Calculated properties

InGaZnO4 (amorphous, low density, 5.24 g/cm³), O atom (bonded to 2 Ga and 1 Zn; 3.57 Å from the defect) at an O vacancy (charge 0; the missing O was bonded to 1 In and 2 Zn; nearest metals In at 1.7 Å, Zn at 1.7 Å, Zn at 2.9 Å, Ga at 3.1 Å and Ga at 3.3 Å); r2SCAN (remark: such values missed their lab check; a learned potential made the glass); ¹⁷O quadrupolar coupling constant C_Q 5.99 MHz; asymmetry parameter of the nuclear quadrupole interaction 0.30